When As4 Ca2 Hf1 Zr1 (P2/m, #10) is calculated with r2SCAN, the absorptive part of the interband relative permittivity at 3 eV is 6.3 and the absorptive part of the interband relative permittivity at 5 eV is 11.
When In2 Sr1 Zn2 (I4/mmm, #139) is calculated with r2SCAN, the absorptive part of the interband relative permittivity at 3 eV is 15 and the absorptive part of the interband relative permittivity at 5 eV is 3.7.
We ran r2SCAN on LaCu (Pnma) and found that its absorptive part of the interband relative permittivity at 3 eV is 8.4 and its absorptive part of the interband relative permittivity at 5 eV is 5.6.
We ran r2SCAN on Bi1 Ga4 In2 (P2/m, #10) and found that its absorptive part of the interband relative permittivity at 0.5 eV is 143, its absorptive part of the interband relative permittivity at 0.75 eV is 103, its absorptive part of the interband relative permittivity at 1 eV is 86, its absorptive part of the interband relative permittivity at 1.25 eV is 60, its absorptive part of the interband relative permittivity at 1.5 eV is 46 and its absorptive part of the interband relative permittivity at 2 eV is 24.
We ran r2SCAN on Ga2 Ta1 V2 (P4/mbm, #127) and found that its absorptive part of the interband relative permittivity at 3 eV is 15 and its absorptive part of the interband relative permittivity at 5 eV is 8.7.
When Cu4 Sn4 Tm3 (C2/m, #12) is calculated with r2SCAN, the absorptive part of the interband relative permittivity at 3 eV is 18 and the absorptive part of the interband relative permittivity at 5 eV is 8.3.
We ran r2SCAN on Pd6 Sc1 Y5 (Immm, #71) and found that its absorptive part of the interband relative permittivity at 0.5 eV is 10, its absorptive part of the interband relative permittivity at 0.75 eV is 4.7, its absorptive part of the interband relative permittivity at 1 eV is 5.1, its absorptive part of the interband relative permittivity at 1.25 eV is 12, its absorptive part of the interband relative permittivity at 1.5 eV is 14 and its absorptive part of the interband relative permittivity at 2 eV is 7.6.
We ran r2SCAN on Sr2Ir3PtSb4 (P-4m2) and found that its absorptive part of the interband relative permittivity at 3 eV is 7.0 and its absorptive part of the interband relative permittivity at 5 eV is 8.0.
When Al1 Cr1 Ru1 V1 (F-43m, #216) is calculated with r2SCAN, the absorptive part of the interband relative permittivity at 3 eV is 28 and the absorptive part of the interband relative permittivity at 5 eV is 8.8.
We ran r2SCAN on Au1 Cu5 (Amm2, #38) and found that its absorptive part of the interband relative permittivity at 3 eV is 7.5 and its absorptive part of the interband relative permittivity at 5 eV is 5.3.
We ran r2SCAN on Au2 Ga2 Mg2 Y1 (R-3m, #166) and found that its absorptive part of the interband relative permittivity at 3 eV is 11 and its absorptive part of the interband relative permittivity at 5 eV is 7.5.
When Nb3 Te4 (P63/m, #176) is calculated with r2SCAN+rVV10, the absorptive part of the interband relative permittivity at 3 eV is 11 and the absorptive part of the interband relative permittivity at 5 eV is 12.
When Hf2PtZn (Amm2) is calculated with r2SCAN, the absorptive part of the interband relative permittivity at 3 eV is 10 and the absorptive part of the interband relative permittivity at 5 eV is 10.
When Al3 Hf2 (Fdd2, #43) is calculated with r2SCAN, the absorptive part of the interband relative permittivity at 3 eV is 18 and the absorptive part of the interband relative permittivity at 5 eV is 11.
When Ag1 Si3 Sr2 (Fmmm, #69) is calculated with r2SCAN, the absorptive part of the interband relative permittivity at 0.5 eV is 8.6, the absorptive part of the interband relative permittivity at 0.75 eV is 13, the absorptive part of the interband relative permittivity at 1 eV is 20, the absorptive part of the interband relative permittivity at 1.25 eV is 11, the absorptive part of the interband relative permittivity at 1.5 eV is 8.5 and the absorptive part of the interband relative permittivity at 2 eV is 11.
When Ir1 Pd1 Sn2 Sr1 (P4/nmm, #129) is calculated with r2SCAN, the absorptive part of the interband relative permittivity at 0.5 eV is 62, the absorptive part of the interband relative permittivity at 0.75 eV is 49, the absorptive part of the interband relative permittivity at 1 eV is 46, the absorptive part of the interband relative permittivity at 1.25 eV is 26, the absorptive part of the interband relative permittivity at 1.5 eV is 16 and the absorptive part of the interband relative permittivity at 2 eV is 9.9.
We ran r2SCAN on Mg1 Ni4 Sn3 Y2 (P-4m2, #115) and found that its absorptive part of the interband relative permittivity at 3 eV is 10 and its absorptive part of the interband relative permittivity at 5 eV is 8.4.
When B2 Rh3 Sr1 (P6/mmm, #191) is calculated with r2SCAN, the absorptive part of the interband relative permittivity at 0.5 eV is 26, the absorptive part of the interband relative permittivity at 0.75 eV is 24, the absorptive part of the interband relative permittivity at 1 eV is 24, the absorptive part of the interband relative permittivity at 1.25 eV is 24, the absorptive part of the interband relative permittivity at 1.5 eV is 19 and the absorptive part of the interband relative permittivity at 2 eV is 17.
We ran r2SCAN on Ga3 Ir2 La1 (Cmcm, #63) and found that its absorptive part of the interband relative permittivity at 0.5 eV is 37, its absorptive part of the interband relative permittivity at 0.75 eV is 36, its absorptive part of the interband relative permittivity at 1 eV is 39, its absorptive part of the interband relative permittivity at 1.25 eV is 31, its absorptive part of the interband relative permittivity at 1.5 eV is 25 and its absorptive part of the interband relative permittivity at 2 eV is 15.
When As2 Cs1 Ru2 (I4/mmm, #139) is calculated with r2SCAN, the absorptive part of the interband relative permittivity at 0.5 eV is 12, the absorptive part of the interband relative permittivity at 0.75 eV is 8.1, the absorptive part of the interband relative permittivity at 1 eV is 9.1, the absorptive part of the interband relative permittivity at 1.25 eV is 5.4, the absorptive part of the interband relative permittivity at 1.5 eV is 5.0 and the absorptive part of the interband relative permittivity at 2 eV is 10.
When Cu6 La1 Y2 (P6/mmm, #191) is calculated with r2SCAN, the absorptive part of the interband relative permittivity at 3 eV is 9.5 and the absorptive part of the interband relative permittivity at 5 eV is 4.7.
When Pa1 Ru1 Zn2 (P21/m, #11) is calculated with r2SCAN, the absorptive part of the interband relative permittivity at 0.5 eV is 28, the absorptive part of the interband relative permittivity at 0.75 eV is 26, the absorptive part of the interband relative permittivity at 1 eV is 35, the absorptive part of the interband relative permittivity at 1.25 eV is 30, the absorptive part of the interband relative permittivity at 1.5 eV is 31 and the absorptive part of the interband relative permittivity at 2 eV is 27.
We ran r2SCAN on Hf1 Ir4 Mg1 Zn2 (P4/mmm, #123) and found that its absorptive part of the interband relative permittivity at 0.5 eV is 34, its absorptive part of the interband relative permittivity at 0.75 eV is 25, its absorptive part of the interband relative permittivity at 1 eV is 15, its absorptive part of the interband relative permittivity at 1.25 eV is 15, its absorptive part of the interband relative permittivity at 1.5 eV is 16 and its absorptive part of the interband relative permittivity at 2 eV is 18.
We ran r2SCAN on As4 Ir2 Sr3 (C2/m, #12) and found that its absorptive part of the interband relative permittivity at 3 eV is 7.5 and its absorptive part of the interband relative permittivity at 5 eV is 6.9.